BaCuAs (space group P-6m2, no. 187)
functional: r²SCAN
remark: doubtful: the gap is so narrow that the bands may be inverted
electron band mass: 2.39 mₑ

PtClBr3 (space group Cc, no. 9)
functional: HSE06+D3(BJ)
electron band mass: 2.17 mₑ

InAl4P5 (space group I-4m2, no. 119)
functional: EV93
electron band mass: 0.42 mₑ

Mg3ZnSTe3 (space group R3m, no. 160)
functional: TASK
electron band mass: 0.22 mₑ